{"formula": "cesium potassium antimonide", "sg": "Fm-3m", "case": "-3% isotropic strain within the (001) plane", "xc": "HSE06", "calculated bandgap [eV]": 1.65, "experiment": "CsK2Sb (cubic, AlCu2Mn type, Fm-3m): band gap = 1.0 eV (p-type)"}
{"formula": "HfNbC", "sg": "R3m", "xc": "PET-OMAD-S (machine-learned potential)", "E_f [eV per atom]": -0.61}
{"formula": "BCl3", "sg": "P63/m", "case": "at 2 GPa", "xc": "HSE06+D3", "a [angstrom]": 5.851, "unit-cell edge length c [angstrom]": 6.196, "mass per unit volume [g/cm^3]": 2.118, "mean nearest-neighbour (NN) spacing [angstrom]": 1.727, "shortest bond length from B to its first coordination sphere [angstrom]": 1.727, "distance from B to its farthest first-shell neighbor [angstrom]": 1.727, "experiment": "BCl3 (BCl3 type, P63/m) at ambient pressure: a = 6.14, c = 6.603 Å (90 K); BCl3 (hexagonal, P63) at ambient pressure: density = 1.8 g/cm³ (calculated from crystal structure)"}
{"formula": "KLiO", "sg": "F-43m", "xc": "HSE06", "remark": "doubtful", "mh* (harmonic average over directions) [mₑ]": 4.087}
{"formula": "Ca2F6Mg", "sg": "P-31m", "case": "+3% strain along [0001], no Poisson relaxation", "xc": "PBEsol", "elastic strain energy [meV atom⁻¹]": 3.027, "uniaxial stress (+ tensile, − compressive) [GPa]": 2.380}
{"formula": "CoCu2Se2SiTe2", "sg": "C2", "xc": "r2SCAN", "remark": "not the ground state", "E_f [eV per atom]": -0.22}
{"formula": "MgP2", "sg": "I4122", "xc": "PBEsol", "E_f [eV per atom]": -0.38}
{"formula": "Cs2O3Pb2", "sg": "R-3m", "xc": "LDA", "E_f [eV per atom]": -1.42}
{"formula": "thortveitite-type scandium pyrogermanate", "case": "under biaxial strain of +1.5% in the (100) plane, other dimensions fixed", "xc": "rigid-ion Morse (force field)", "elastic strain energy [meV atom⁻¹]": 6.497, "average of the two in-plane principal stresses (tension taken as positive) [GPa]": 5.310}
{"formula": "AgRbS", "sg": "P63/mmc", "xc": "r2SCAN", "lowest zone-centre optic mode frequency (negative when imaginary) [1/cm]": 50.25}
{"formula": "Al3NiW2", "sg": "R-3m", "xc": "PBEsol", "average DOS within approximately ±0.2 eV of the Fermi level [states/eV per atom]": 0.416}
{"formula": "PtTa", "sg": "P4/nmm", "xc": "PBEsol", "remark": "without LO-TO splitting", "highest-frequency Γ mode without LO–TO splitting [1/cm]": 181}
{"formula": "BKS4Si", "sg": "I-4", "xc": "PBEsol", "average electron effective mass [mₑ]": 0.80}
{"formula": "LiTaTe2", "sg": "P63/mmc", "xc": "r2SCAN", "E_f [eV per atom]": -0.64}
{"formula": "Al2Ir6Zn3Zr", "sg": "Immm", "xc": "HSE06", "mean atomic volume [Å3/atom]": 14.1}
{"formula": "Ga2GeNi9", "sg": "P-3m1", "xc": "PET-OMat-S (machine-learned potential)", "aggregate shear-wave velocity VS [km s⁻¹]": 2.954, "elastic Debye temperature θD [K]": 437.2}